Calculated properties

At the PBEsol on HSE06 geometries level, a Ni-for-Al substitution in Al1 N1 (charge -1, spin 1, about Cs symmetry, nucleus: Ni with 4 N at 2.01 to 2.03 Å, part of the defect and with the most spin) (remark: not checked against measurements) shows a nickel-61 quadrupolar coupling constant C_Q of -37.0 MHz.

At the HSE06 level, Sn at a substitutional site neighboring Ni at an interstitial site in Si (charge +1, spin 1/2, about Cs symmetry, nucleus: Ni with 5 Si at 2.26 to 2.38 Å and 1 Sn at 2.52 Å, part of the defect and with the most spin) (remark: not checked against measurements; sensitive to the k-mesh) shows a nickel-61 quadrupolar coupling constant C_Q of -24.5 MHz and an EFG asymmetry parameter η of 0.16.